DFT-r2SCAN run on AcBeSi (space group I41md) finished: heat of formation = -0.44 eV atom⁻¹
DFT-r2SCAN run on TaOF3 (tantalum oxytrifluoride) (space group Immm, orthorhombic) finished: heat of formation = -3.31 eV atom⁻¹